Simulation summary

crystal, space group, theory, calculated bandgap energy [eV]
Al3CrO6, R3, hybrid DFT (HSE06), 5.5
CrZrN2, Pnma, DFT (r2SCAN), 0.0
Ca2TiSnGe2O10, P-1, hybrid DFT (HSE06), 5.0
Bi2TeS2, R3m, hybrid DFT (HSE06), 1.1